Simulation summary

1. palladium aluminum phosphide Pd6Al2P (#189): r2SCAN electrons per atom (filled shells, Pd 4d) 9.3, band centre from the Fermi level (filled shells, Pd 4d) -3.21 eV, electrons per atom (filled shells, Al 3p) 2.1, band centre from the Fermi level (filled shells, Al 3p) -3.58 eV, electrons per atom (filled shells, P 3p) 3.5, band centre from the Fermi level (filled shells, P 3p) -5.28 eV
2. YScAu6 intermetallic (#12): r2SCAN electrons per atom (filled shells, Y 4d) 2.2, band centre from the Fermi level (filled shells, Y 4d) -3.26 eV, electrons per atom (filled shells, Sc 3d) 1.8, band centre from the Fermi level (filled shells, Sc 3d) -2.84 eV, electrons per atom (filled shells, Au 5d) 9.7, band centre from the Fermi level (filled shells, Au 5d) -4.71 eV
3. ScZn2Al (Ama2): r2SCAN electrons per atom (filled shells, Sc 3d) 2.4, band centre from the Fermi level (filled shells, Sc 3d) -1.73 eV, electrons per atom (filled shells, Zn 3d) 9.9, band centre from the Fermi level (filled shells, Zn 3d) -7.52 eV, electrons per atom (filled shells, Al 3p) 2.8, band centre from the Fermi level (filled shells, Al 3p) -3.39 eV
4. CoPdPt3 intermetallic (#12): r2SCAN electrons per atom (filled shells, Co 3d) 7.5, band centre from the Fermi level (filled shells, Co 3d) -2.71 eV, electrons per atom (filled shells, Pd 4d) 9.3, band centre from the Fermi level (filled shells, Pd 4d) -2.75 eV, electrons per atom (filled shells, Pt 5d) 9.0, band centre from the Fermi level (filled shells, Pt 5d) -3.50 eV